First-principles data

At the DFT-r2SCAN level, InZnAu4 [P2_1/m, #11] shows a formation energy of -0.1 eV/atom.
At the DFT-HSE06 level, Mn2CuBa2F14 [C2/c, #15] shows a sizes of the largest moments within atomic spheres (Mn) of 2.49 μB and a sizes of the largest moments within atomic spheres (Cu) of 0.79 μB.
According to DFT-r2SCAN, AlSc3Se6 [Cmc2_1, #36] has an electron effective mass of 1.00 m_e.
At the DFT-r2SCAN level, Cr3ScMg2Se8 [R-3m, #166] shows an energy above hull of 21 meV/atom, a cohesive energy of 3.94 eV/atom and a density of 4.60 g/cm³.
According to DFT-r2SCAN, SrYPt2P2 [P-3m1] has a mean Bader charge (Sr) of 1.45 e, a mean Bader charge (Y) of 1.90 e, a mean Bader charge (Pt) of -1.00 e and a mean Bader charge (P) of -0.68 e.
According to r²SCAN+rVV10, Zn2Cs2S3 [C2/m, #12] has an electron effective mass of 0.31 m_e.
According to DFT-r2SCAN, W3Ti [Fm-3m, #225] has an electrons per atom (filled shells, Ti 3d) of 2.9, a band centre from the Fermi level (filled shells, Ti 3d) of -1.61 eV, an electrons per atom (filled shells, W 5d) of 5.0 and a band centre from the Fermi level (filled shells, W 5d) of -2.33 eV.
According to DFT-r2SCAN, Zn2Au4LaCa [P4/mmm, #123] (remark: elastically unstable) has an elastic constant (C11) of 52.5 GPa, an elastic constant (C12) of 104 GPa, an elastic constant (C13) of 66.6 GPa, an elastic constant (C33) of 97.7 GPa, an elastic constant (C44) of -33.4 GPa and an elastic constant (C66) of 10.0 GPa.
According to DFT-r2SCAN, BiSn5In4 [P4/mmm, #123] has an interband ε2 (0.5 eV) of 197, an interband ε2 (0.75 eV) of 96, an interband ε2 (1 eV) of 62, an interband ε2 (1.25 eV) of 38, an interband ε2 (1.5 eV) of 29 and an interband ε2 (2 eV) of 24.
According to DFT-HSE06, Rb2UBr2Cl4 [C2/m] has a computed least direct gap of 3.24 eV.
At the DFT-r2SCAN level, Ga8Ag2Pd [C2/m, #12] shows an interband ε2 (0.5 eV) of 110, an interband ε2 (0.75 eV) of 79, an interband ε2 (1 eV) of 56, an interband ε2 (1.25 eV) of 50, an interband ε2 (1.5 eV) of 46 and an interband ε2 (2 eV) of 32.
At the DFT-r2SCAN level, Ce2CaPN5 [I4/mcm, #140] shows a field gradient Vzz (Ca) of -2.20 ×10²¹ V/m², a field gradient's asymmetry (Ca) of 0.00, a quadrupole coupling size (Ca) of 2.17 MHz, a highest NQR line (Ca) of 0.465 MHz, a field gradient Vzz (P) of -1.41 ×10²¹ V/m² and a field gradient's asymmetry (P) of 0.00.
At the DFT-r2SCAN level, YRuIn [P-62m] shows a permittivity at 633 nm (ε1) of -6.3 and a permittivity at 633 nm (ε2) of 21.
According to r²SCAN+rVV10, C23H16 [P2_1, #4] has a computed least direct gap of 2.72 eV.
At the DFT-r2SCAN level, CuPd6Sc [P4/mmm, #123] shows a permittivity at 633 nm (ε1) of 2.5 and a permittivity at 633 nm (ε2) of 19.
At the DFT-r2SCAN level, CuSc3Si2 [Pnma, #62] shows a mean Bader charge (Sc) of 1.51 e, a mean Bader charge (Cu) of -1.08 e and a mean Bader charge (Si) of -1.72 e.
At the DFT-r2SCAN level, ZrTi2Ni3PdAs4 [Pm] shows a bulk modulus of 146 GPa.
At the DFT-r2SCAN level, LaYGaAl [Amm2] shows a resistivity times mean free path along worst axis of 34.6 ×10⁻¹⁶ Ω m² and a spin polarisation of current of 1 %.
According to DFT-r2SCAN, Ca10P6O24S [P-3, #147] has an electron density of states mass of 0.96 m_e, an effective density of conduction states at 300 K of 2.4e+19 per cm³, a distance to the next conduction band of 1.28 eV, a hole mass of 18 m_e, a hole density of states mass of 17 m_e and an effective density of valence states at 300 K of 1.7e+21 per cm³.
At the r²SCAN+rVV10 shifted to the HSE06 gap level, Cs2ReBr5Cl [I4mm] shows a refractive index at long wavelengths of 1.94, an electronic permittivity of 3.78, a refractive index at 589 nm of 2.02, a birefringence at long wavelengths of 0.041, a birefringence at 589 nm of 0.058 and a Abbe number of 14.
At the DFT-r2SCAN level, RhNiY3 [P2_1/m, #11] shows a volume of 23 Å³/atom.
According to r²SCAN+rVV10, C10H11N3O4 [P-1, #2] has a nearest neighbours (H–N) of 1.02 Å, a nearest neighbours (H–O) of 1.03 Å, a nearest neighbours (C–H) of 1.08 Å, a nearest neighbours (C–O) of 1.22 Å, a nearest neighbours (C–N) of 1.34 Å and a nearest neighbours (C–C) of 1.39 Å.
According to DFT-r2SCAN, Pb2TcTh6 [P-62m, #189] has an interband ε2 (0.5 eV) of 144, an interband ε2 (0.75 eV) of 86, an interband ε2 (1 eV) of 63, an interband ε2 (1.25 eV) of 42, an interband ε2 (1.5 eV) of 36 and an interband ε2 (2 eV) of 22.
According to r²SCAN+rVV10, MnZnTe2 [R3m, #160] has a sizes of spin moments (with spin-orbit coupling, Mn) of 4.31 μB.